Calculated properties

[r2SCAN+SOC] BaSrPdAg3Ga4 (space group I212121) (remark: doubtful: it includes the strain energy of another functional's geometry): enthalpy of mixing ΔH_mix from the P-4m2 end members Ba2PdAg3Ga4 and Sr2PdAg3Ga4 = -1.213 meV atom⁻¹
[r2SCAN] BaSr3Pd2Ag6Ga8 (space group Fmm2) (remark: doubtful: the cell and its end members may not have kept one structure): enthalpy of mixing ΔH_mix from the P-4m2 end members Ba2PdAg3Ga4 and Sr2PdAg3Ga4 = 0.063 meV atom⁻¹